Computed values

When As_Ga in GaN (gallium nitride) (total magnetization (μB): 1 for q = +1, 0 for q = 0) is calculated with r2SCAN meta-GGA (remark: one charge is never the lowest (negative U); from an extrapolated curve; such values missed their lab check), the E_rel (q = 0, from the q = +1 geometry) is 0.82 eV.
When P_Si in β-silicon nitride (P6_3/m) (total magnetization (μB): 0 for q = -1, 1 for q = -2) is calculated with DD-r2SCAN (remark: it has rearranged away from the named sites; one charge is never the lowest (negative U); such values missed their lab check), the E_rel (q = -1, from the q = -2 geometry) is 2.22 eV, the HR factor, q = -1, starting at the q = -2 geometry is 30, the energy of the effective phonon mode at charge -1, 1D configuration coordinate for the -1/-2 transition is 70 meV, the energy of the effective phonon mode at charge -2, 1D configuration coordinate for the -1/-2 transition is 38 meV and the spectral width of the emission at T = 0 K (h⁺ capture, initial q = -2) is 0.67 eV.